Computed values

Hf$_{2}$ZrTiO$_{8}$ (Pm, monoclinic), neutral O monovacancy (next to 2 Hf and 1 Ti), vs. pure elements, 24 atoms/cell by RPBE (remark: doubtful: it includes the strain energy of another functional's geometry) → E$_{f}$ 4.88 eV